Calculated properties

With r²SCAN, we obtain for RbY2Th6Al14Te2 [R-3m] a volumetric mass density of 5.96 g/cc, a signed distance to the hull of all other phases (positive above) of 39 meV atom⁻¹, an atomisation energy per atom of 4.64 eV atom⁻¹ and a N(E$_F$) of 0.34 per eV per atom.
Calculations on the (210) face of orthorhombic LuScAl$_2$O$_6$ [Pmc2$_1$, No. 26] with r²SCAN yield a surface energy per unit area of 1.9 J/m2.
Calculations on the (311) face of cubic RbW$_2$O$_6$ [Fd$\bar{3}$m, No. 227] with r²SCAN yield a surface energy per unit area of 0.7 J/m2.
With HSE06, we obtain for orthorhombic MgZnSiO$_4$ [Imma, No. 74] a theoretical E$_g$^dir of 5.19 eV.
With r2SCAN+rVV10, we obtain for the (112) face of tetragonal Li$_3$InSb$_2$ [I$\bar{4}$2d, No. 122] (remark: may be polar) a surface energy per unit area of 0.5 J/m2.
With HSE06, we obtain for orthorhombic HfSnO$_4$ [Cmmm, No. 65] a theoretical E$_g$^dir of 4.12 eV.
With HSE06, we obtain for tetragonal BaTbMgFeO$_5$ [P4mm, No. 99] a cell volume per atom of 13 Å3/atom.
With r²SCAN, we obtain for cubic MgNi$_6$SnN$_2$ [Fm$\bar{3}$m, No. 225] a modulus of elasticity in shear of 69 GPa and an elastic modulus (E) of 186 GPa.
Calculations on orthorhombic Ge$_2$BrF$_3$ [P2$_1$2$_1$2$_1$, No. 19] with HSE06 yield a theoretical band-gap energy of 4.5 eV.
With r²SCAN, we obtain for rhombohedral CsNa$_2$P$_{11}$ [R32, No. 155] a compression modulus of 18 GPa.
With r²SCAN, we obtain for cubic RbHfO$_3$ [Pm$\bar{3}$m, No. 221] a ΔH$_f$ of -2.6 eV atom⁻¹.
With a learned potential, on a structure that the potential relaxed and DFT didn't, we obtain for tetragonal Ba$_4$Nb$_6$O$_{13}$ [I4/mmm, No. 139] a MLIP-relaxed volume (no DFT relaxation) of 14.02 Å3/atom, a MLFF formation energy E$_{form}$ of the MLFF-optimised structure without DFT re-optimisation of -2.920 eV atom⁻¹ and an energy relative to competing phases from a machine-learning potential, on a geometry optimized with the potential but not with DFT of 28 meV atom⁻¹.
With r2SCAN+rVV10, we obtain for a neutral Se vacancy defect in rhombohedral Li$_3$CdAsSe [R$\bar{3}$m, No. 166] (under selenium-rich conditions) an E$_f$ of 5.0 eV.
Calculations on orthorhombic Zn$_3$GaOF$_7$ [Imm2, No. 44] with r²SCAN yield a hole self-trapping energy of 1.25 eV and a self-trapped hole level depth of 2.70 eV.
Calculations on cubic TiNi$_{12}$Si$_3$ [Im$\bar{3}$m, No. 229] with r²SCAN yield a root-mean-square band velocity at E$_F$ of 2.27 10⁵ m/s, an ω$_p$ (E ∥ a) of 2.41 eV, a plasma frequency along the b axis of 2.41 eV and a c-axis plasma energy ħω_p of 2.41 eV.
Calculations on the (10$\bar{3}$) face of monoclinic RuNbO$_4$ [P2$_1$/c, No. 14] with r²SCAN yield a surface energy per unit area of 1.4 J/m2.
Calculations on trigonal Mg$_2$AuScO$_4$ [P$\bar{3}$m1, No. 164] with the study of doping limits (r2SCAN, against HSE06's band edges) yield a p-type doping limit above the VBM of -0.69 eV and an E$_C$ − E$_F$ at the n-type doping limit of 2.47 eV.
Calculations on tetragonal ScFePt$_2$ [I4/mmm, No. 139] with r²SCAN yield a cell volume per atom of 16 Å3/atom.
With r²SCAN, we obtain for the (0001) face of hexagonal Hf$_4$Tl$_2$GaN$_2$ [P$\bar{6}$m2, No. 187] a work function Φ of 4.3 eV.
With r²SCAN, we obtain for Ca6Y2O9 [P-31m] a ΔH$_f$ of -3.3 eV atom⁻¹.
With r2SCAN+rVV10, we obtain for trigonal Ag$_4$F$_3$ [P$\bar{3}$m1, No. 164] a volumetric mass density of 8.26 g/cc, a signed distance to the hull of all other phases (positive above) of 6 meV atom⁻¹, an atomisation energy per atom of 3.23 eV atom⁻¹ and a N(E$_F$) of 0.08 per eV per atom.
Calculations on tetragonal La$_2$Th [I4/mmm, No. 139] with RPA on RPBE's orbitals, for r2SCAN+rVV10's lowest face yield a surface energy γ (RPA) of 0.79 J/m2.
With r2SCAN+U, we obtain for Ba15BiCu8W8O48 [Pm] a volumetric mass density of 7.67 g/cc, a signed distance to the hull of all other phases (positive above) of 23 meV atom⁻¹ and a N(E$_F$) of 0.09 per eV per atom.
With HSE06, we obtain for tetragonal Sm$_2$Ge$_2$O$_7$ [P4$_1$2$_1$2, No. 92] (remark: 4f levels left out) a theoretical E$_g$^dir of 5.64 eV and a bandgap calculated with spin–orbit coupling (SOC) of 5.62 eV.